Calculated properties

Formula, Case, Method, Remark, Length of the F–N bond [Å], Perpendicular height above the outermost heavy atom of the adsorbate-free substrate [Å]
"HfO2(001) (monoclinic, clean surface)", "F atom (bonded to N; one of 2 alike) of intact adsorbed NF3, coverage 0.95 per nm²", r2SCAN+rVV10, "the surface is metastable, as it has a lower form; at best metastable, as a reacted form is lower", 1.35, 2.6